DFT results

TiNb2N3 (space group P-6m2), H substituting for N (site 2 of 3), 16.7% H / r2SCAN meta-GGA / mean density of states in a window of roughly ±0.4 eV centred on E_F 0.369 states/eV per atom